{"formula": "BaAlBO3F2", "sg": "P63/m", "case": "at 12 GPa", "xc": "HSE", "change in volume [%]": -11.68}
{"formula": "Ge3Si", "sg": "Pmma", "xc": "GGA-PBEsol", "volume [Å³/atom]": 22.0}